DFT results

We ran r2SCAN on V5Si3 (space group I4/mcm, tetragonal) and found that its root-mean-square displacement of V along one axis at 0 K is 0.039 Å and its root-mean-square displacement of Si along one axis at 0 K is 0.045 Å.

When AlB2-type ZrB2 is calculated with r2SCAN, the root-mean-square displacement of Zr along one axis at 0 K is 0.029 Å and the root-mean-square displacement of B along one axis at 0 K is 0.052 Å.

We ran r2SCAN on SnGeO4 (space group I4_1md, tetragonal) and found that its root-mean-square displacement of Sn along one axis at 0 K is 0.029 Å, its root-mean-square displacement of Ge along one axis at 0 K is 0.034 Å and its root-mean-square displacement of O along one axis at 0 K is 0.052 Å.

We ran r2SCAN on CoPd2 (space group Immm, orthorhombic) and found that its root-mean-square displacement of Co along one axis at 0 K is 0.043 Å and its root-mean-square displacement of Pd along one axis at 0 K is 0.035 Å.

When CsCuS4 (space group P2_12_12_1, orthorhombic) is calculated with r²SCAN+rVV10, the root-mean-square displacement of Cs along one axis at 0 K is 0.050 Å, the root-mean-square displacement of Cu along one axis at 0 K is 0.052 Å and the root-mean-square displacement of S along one axis at 0 K is 0.058 Å.

When skutterudite Sn3Ir2Se3 (space group R-3, rhombohedral) is calculated with r2SCAN, the root-mean-square displacement of Sn along one axis at 0 K is 0.035 Å, the root-mean-square displacement of Ir along one axis at 0 K is 0.027 Å and the root-mean-square displacement of Se along one axis at 0 K is 0.037 Å.

We ran r2SCAN on Ba3Sc2O5S (space group P4/mmm, tetragonal) and found that its root-mean-square displacement of Ba along one axis at 0 K is 0.038 Å, its root-mean-square displacement of Sc along one axis at 0 K is 0.040 Å, its root-mean-square displacement of O along one axis at 0 K is 0.062 Å and its root-mean-square displacement of S along one axis at 0 K is 0.063 Å.

When RbMo(SO4)2 (space group P-3, trigonal) is calculated with r²SCAN+U, the root-mean-square displacement of Rb along one axis at 0 K is 0.055 Å, the root-mean-square displacement of Mo along one axis at 0 K is 0.036 Å, the root-mean-square displacement of S along one axis at 0 K is 0.043 Å and the root-mean-square displacement of O along one axis at 0 K is 0.065 Å.

We ran r2SCAN on Sc2Se2S (space group Immm, orthorhombic) and found that its root-mean-square displacement of Sc along one axis at 0 K is 0.047 Å, its root-mean-square displacement of Se along one axis at 0 K is 0.041 Å and its root-mean-square displacement of S along one axis at 0 K is 0.055 Å.

We ran r2SCAN on ZnBeSi2N4 (space group I-4, tetragonal) and found that its root-mean-square displacement of Zn along one axis at 0 K is 0.037 Å, its root-mean-square displacement of Be along one axis at 0 K is 0.061 Å, its root-mean-square displacement of Si along one axis at 0 K is 0.038 Å and its root-mean-square displacement of N along one axis at 0 K is 0.047 Å.

We ran r2SCAN on BaCaSn (space group Pnma, orthorhombic) and found that its root-mean-square displacement of Ba along one axis at 0 K is 0.045 Å, its root-mean-square displacement of Ca along one axis at 0 K is 0.056 Å and its root-mean-square displacement of Sn along one axis at 0 K is 0.043 Å.

We ran r2SCAN on Sr2LaBiO6 (space group R-3, rhombohedral) and found that its root-mean-square displacement of Sr along one axis at 0 K is 0.045 Å, its root-mean-square displacement of La along one axis at 0 K is 0.033 Å, its root-mean-square displacement of Bi along one axis at 0 K is 0.027 Å and its root-mean-square displacement of O along one axis at 0 K is 0.065 Å.

When Ba2BiAlO6 (space group Fm-3m, cubic) is calculated with r2SCAN, the root-mean-square displacement of Ba along one axis at 0 K is 0.033 Å, the root-mean-square displacement of Bi along one axis at 0 K is 0.024 Å, the root-mean-square displacement of Al along one axis at 0 K is 0.046 Å and the root-mean-square displacement of O along one axis at 0 K is 0.060 Å.

When CuMn2CrO6 (space group P1, triclinic) is calculated with r²SCAN+U, the root-mean-square displacement of Cu along one axis at 0 K is 0.040 Å, the root-mean-square displacement of Mn along one axis at 0 K is 0.036 Å, the root-mean-square displacement of Cr along one axis at 0 K is 0.036 Å and the root-mean-square displacement of O along one axis at 0 K is 0.052 Å.

We ran r²SCAN+rVV10 on Cd(H2PO4)2·2H2O (space group P2_1/c, monoclinic) and found that its root-mean-square displacement of Cd along one axis at 0 K is 0.042 Å, its root-mean-square displacement of H along one axis at 0 K is 0.130 Å, its root-mean-square displacement of P along one axis at 0 K is 0.048 Å and its root-mean-square displacement of O along one axis at 0 K is 0.069 Å.

When Sr3As4 (space group Fdd2, orthorhombic) is calculated with r²SCAN+rVV10, the root-mean-square displacement of Sr along one axis at 0 K is 0.044 Å and the root-mean-square displacement of As along one axis at 0 K is 0.045 Å.

We ran r2SCAN on BaLa2O4 (space group Fd-3m, cubic) and found that its root-mean-square displacement of Ba along one axis at 0 K is 0.038 Å, its root-mean-square displacement of La along one axis at 0 K is 0.034 Å and its root-mean-square displacement of O along one axis at 0 K is 0.063 Å.

When Fr2SrV4O12 (space group P4/mmm, tetragonal) is calculated with r²SCAN+U, the root-mean-square displacement of Fr along one axis at 0 K is 0.040 Å, the root-mean-square displacement of Sr along one axis at 0 K is 0.043 Å, the root-mean-square displacement of V along one axis at 0 K is 0.041 Å and the root-mean-square displacement of O along one axis at 0 K is 0.071 Å.

When Sr3MgIrO6 (space group R-3c) is calculated with r2SCAN, the root-mean-square displacement of Sr along one axis at 0 K is 0.038 Å, the root-mean-square displacement of Mg along one axis at 0 K is 0.052 Å, the root-mean-square displacement of Ir along one axis at 0 K is 0.026 Å and the root-mean-square displacement of O along one axis at 0 K is 0.057 Å.

We ran r²SCAN+rVV10 on Ac2GeCl2 (space group P-3m1) and found that its root-mean-square displacement of Ac along one axis at 0 K is 0.033 Å, its root-mean-square displacement of Ge along one axis at 0 K is 0.043 Å and its root-mean-square displacement of Cl along one axis at 0 K is 0.058 Å.

When Cs2KCoF6 (space group Immm, orthorhombic) is calculated with r²SCAN+U, the root-mean-square displacement of Cs along one axis at 0 K is 0.047 Å, the root-mean-square displacement of K along one axis at 0 K is 0.055 Å, the root-mean-square displacement of Co along one axis at 0 K is 0.042 Å and the root-mean-square displacement of F along one axis at 0 K is 0.074 Å.

We ran r²SCAN+U on Co5RhO8 (space group R-3m, rhombohedral) and found that its root-mean-square displacement of Co along one axis at 0 K is 0.035 Å, its root-mean-square displacement of Rh along one axis at 0 K is 0.028 Å and its root-mean-square displacement of O along one axis at 0 K is 0.048 Å.

When Ba3Sr2Si2N6 (space group C2/c, monoclinic) is calculated with r2SCAN, the root-mean-square displacement of Ba along one axis at 0 K is 0.039 Å, the root-mean-square displacement of Sr along one axis at 0 K is 0.041 Å, the root-mean-square displacement of Si along one axis at 0 K is 0.042 Å and the root-mean-square displacement of N along one axis at 0 K is 0.060 Å.

When mixed-valence perovskite CsAuCl3 is calculated with r²SCAN+rVV10, the root-mean-square displacement of Cs along one axis at 0 K is 0.054 Å, the root-mean-square displacement of Au along one axis at 0 K is 0.038 Å and the root-mean-square displacement of Cl along one axis at 0 K is 0.066 Å.